Computed values

Compound, Space group, Functional, Remark, Mixing energy relative to VW and VFe in the Pm3̄m structure [meV atom⁻¹]
V₄Fe₃W, Im3̄m, PBEsol+SOC, doubtful: it includes the strain energy of another functional's geometry, 29.97